Within PBEsol, ordered Cd0.5Zn0.5GeAs2 (I-4, tetragonal) is found to have a bulk modulus of 64 GPa.
Within r2SCAN, Ra2TeH2(101) surface (I4/mmm, tetragonal) (d_slab = 12.7 Å) is found to have a calculated band gap of 2.18 eV.
Within PBEsol, NiAsS(010) surface (Pca2_1, orthorhombic) (d_slab = 11.2 Å) is found to have a density of states within about 0.2 eV of the Fermi level of 0.543 states/eV per atom.
Se-site S (S_Se) in NiSeO4 (Cmcm, orthorhombic) (1 out of 6) was studied in r2SCAN, where its net spin moment of the cell equals 12 μB and its largest spin moment on one atom equals 1.713 μB.
Within r2SCAN, intermetallic V2Ni13 (P-1, triclinic) is found to have a density of states within about 0.4 eV of the Fermi level of 1.259 states/eV per atom.
A sheet of CdI2 (R-3m) (1 layer) was studied in rVV10, where its electron affinity equals 4.16 eV.
Se-site N (N_Se) in stannite Cu2CdSnSe4 (I-42m, tetragonal) (1 out of 16) was studied in LDA (remark: doubtful: it includes the strain energy of another functional's geometry), where its substitution energy equals 1.36 eV.
The (110) surface of ScAg8 (I4/mmm) (18.3 Å film) was studied in HISS, where its density of states within about 0.2 eV of the Fermi level equals 0.361 states/eV per atom.
Within PBEsol, intermetallic CoCu2(111) surface (Fm-3m, cubic) (d_slab = 15.6 Å) is found to have a mean distance to the nearest neighbour of 2.331 Å, a distance between the film's outermost nuclei of 13.61 Å and a shortest distance between two atoms of 2.270 Å.
Within HSE06, ordered PbSe0.75Te0.25(100) surface (Imm2, orthorhombic) (d_slab = 9.3 Å) is found to have an electron affinity of 3.62 eV.
Within LDA, the (010) surface of CrMoAs2 (chromium molybdenum arsenide) (Pmc2_1, orthorhombic) (d_slab = 12.5 Å) is found to have a calculated band gap of 0.00 eV.
Within r2SCAN, a sheet of Zr3TaSe8 (zirconium tantalum selenide) is found to have a density of states within about 0.4 eV of the Fermi level of 0.337 states/eV per atom.
Pt-site Co (Co_Pt) in intermetallic Ir2Pt (Cmcm, orthorhombic) (1 out of 12) was studied in r2SCAN, where its substitution energy equals -0.31 eV.
Within r²SCAN+SOC, a neutral vacancy on the Ag sublattice (V_Ag) (site 2 of 2) in Ag4GeSb3Te8 (R-3m, rhombohedral) (32 atoms/cell) is found to have a density of states within about 0.4 eV of the Fermi level of 0.332 states/eV per atom.
ordered Mg0.25Zn0.5Hg0.25Se0.25Te0.75 (Pm, monoclinic) was studied in GAM, where its bulk modulus equals 33 GPa.
intermetallic Au2Ag2GaSn7 (Cm, monoclinic) (closely spaced impurity pair) was studied in HSE06, where its density of states within about 0.4 eV of the Fermi level equals 0.361 states/eV per atom.
Within PBEsol, Ti-site Pb (Pb_Ti) in L12 TiAl3 (Pm-3m, cubic) (1 out of 8) is found to have a density of states within about 0.4 eV of the Fermi level of 0.573 states/eV per atom.
Within HSE06, KH2MnPO5(100) surface (Pmn2_1, orthorhombic) (d_slab = 11.3 Å) (remark: not the ground state) is found to have an electron affinity of 1.43 eV.
A neutral Sc vacancy (4-fold site) in Sc4SbS2 (P21/m) (28-atom cell) was studied in PBEsol (remark: doubtful: it relaxed to a cell whose proportions differ from the given one's by over 8%), where its density of states within about 0.4 eV of the Fermi level equals 0.608 states/eV per atom.
A neutral vacancy on the Hf sublattice (V_Hf) (site 2 of 2) in Hf2WIrO8 (hafnium tungsten iridium oxide) (Cmm2, orthorhombic) (24 atoms/cell) was studied in r²SCAN+rVV10, where its density of states within about 0.4 eV of the Fermi level equals 0.420 states/eV per atom.
Zr5CoSb3 (zirconium cobalt antimonide) (P6_3/mcm, hexagonal) was studied in r2SCAN, where its density of states within about 0.4 eV of the Fermi level equals 0.656 states/eV per atom.
intermetallic Fe3Ni8(110) surface (C2/m, monoclinic) (d_slab = 9.5 Å) was studied in PBEsol, where its density of states within about 0.2 eV of the Fermi level equals 1.136 states/eV per atom, its spin polarisation near the Fermi level equals -68.22 % and its largest spin moment on one atom equals 2.900 μB.
Neutral antisite P on the B sublattice (P_B) in InBPAs (Pmm2, orthorhombic) (32 atoms/cell) was studied in r²SCAN+D3(BJ)-ATM+SOC, where its density of states within about 0.4 eV of the Fermi level equals 0.117 states/eV per atom.
Within HSE06, Li substituting for Ga in Ga2S2Te (I41md) (1 in 12) is found to have a calculated widest gap near the Fermi level of 1.591 eV and a calculated gap between filled and empty levels of 1.591 eV.
The (001) surface of Li2O (lithium oxide) (P4_2/mnm, tetragonal) (d_slab = 18.4 Å) was studied in HSE06, where its surface energy equals 1.24 J/m².
Within HSE06, S substituting for Se in stannite Cu2HgSnSe4 (I-42m) (1 in 16) is found to have a calculated widest gap near the Fermi level of 0.392 eV and a calculated gap between filled and empty levels of 0.392 eV. When undoped Cu2HgSnSe4 (tetragonal, I-42m) is measured, the band gap is 0.17 eV.
Y-site Ca (Ca_Y) (site 2 of 3) in ordered Mg0.8Zn0.2Y (P4/mmm, tetragonal) (20% Ca substitution) was studied in vdW-DF3-opt1, where its density of states within about 0.4 eV of the Fermi level equals 0.960 states/eV per atom.
A (11-20) film of Cs2KI3 (about 10 Å thick ({110} on the underlying cubic axes), with Na for the outermost Cs) was studied in r2SCAN, where its ionization potential equals 5.65 eV.
Within EAM (force field), the (110) surface of MgTiAuAg (F-43m) (11.4 Å film) is found to have a surface energy of 0.89 J/m².
Within HSE12s, intermetallic Ba8AuIn2(110) surface (C2/m, monoclinic) (d_slab = 11.2 Å) (remark: doubtful: it includes the strain energy of another functional's geometry) is found to have a surface energy of 0.41 J/m².
ordered Hg0.5Zn0.5O(110) surface (I-42d, tetragonal) (d_slab = 7.0 Å) was studied in PBEsol+D3(BJ), where its surface energy equals 1.16 J/m².
Within HLE16, Ta-site Na (Na_Ta) in M'-YTaO4 (12.5% Na substitution) is found to have a net spin moment of the cell of 4 μB and a largest spin moment on one atom of 0.816 μB.